DFT results

Q: What does transition-state theory on rev-vdW-DF2//r2SCAN+rVV10 give for the reaction O-H* + Ru(EtCp)(dmpd) → O-Ru(EtCp)* + Hdmpd (Ru(EtCp)(dmpd) = (2,4-dimethylpentadienyl)(ethylcyclopentadienyl)ruthenium) at a full inhibitor layer of butylphosphonic acid (bound by BuPO3H2 + OH* → PC4H10O3* + H2O; 0.7 per nm²) on methylated a-SiO₂ (SiOCH model) with 2.8 Si-CH₃ and 1.4 OH per nm² (1.45 nm² cell, gas at 10 Pa) (remark: not checked against measurements; from a constrained structure, not a true saddle; one patch of a glass that a learned potential made; the slab may have a lower form; the top may be a constrained point on the way into the layer; with estimated vibrations)?
A: The log10 of the first-order rate constant for reaction of the adsorbed species, in s⁻¹, at 250 °C is -6.8.